Crystal & Case & Method & Remark & Deformation energy of the surface [eV] & Deformation energy of the adsorbate [eV] & Interaction energy of the deformed adsorbate and surface [eV] & Nonlocal dispersion term of the adsorption energy [eV] \\
\hline
EtCOOH adsorbed on amorphous SiO2 with 4.1 Si-CH3 per nm² & molecular adsorbate, areal density 0.69 nm⁻² & r2SCAN+rVV10 & one small patch, and a learned potential made the glass; at best metastable, as a reacted form is lower in r2SCAN+rVV10 & 0.07 & 0.05 & -0.75 & -0.46 \\